1. cubic Cl₆NaRb₂Sc in Fm3̄m: r2SCAN volume per atom 27.7 Å³ per atom
2. tetragonal Al₄CuIr₅ in P4/mmm: r2SCAN near-Fermi-level density of states (DOS, window half-width ≈ 0.2 eV) 0.240 states/eV per atom
3. trigonal N₅RuTa₃V in P3m1: MACE-MPA-0 (machine-learned potential) (remark: without LO-TO splitting) highest Γ-point phonon frequency 534 1/cm
4. orthorhombic MoTi₃ in Imma: PBEsol near-Fermi-level density of states (DOS, window half-width ≈ 0.4 eV) 1.514 states/eV per atom
5. PdPt5Ag2 in Immm, +1.6% uniaxial strain along [001], other dimensions held: WC near-Fermi-level density of states (DOS, window half-width ≈ 0.2 eV) 0.982 states/eV per atom
6. orthorhombic AuBaGaZn₂ in Imm2: MACE-MPA-0 (machine-learned potential) frequency of the lowest Γ-point optical mode (negative values denote imaginary frequencies) 21.50 1/cm
7. orthorhombic Cu₆S₄Se₄SnW in Imm2, +2.4% equibiaxial strain in (010): PBEsol (remark: without LO-TO splitting) highest Γ-point phonon frequency 424 1/cm
8. TaWIr10 in C2/m: SevenNet-0 (machine-learned potential) frequency of the lowest Γ-point optical mode (negative values denote imaginary frequencies) 44.53 1/cm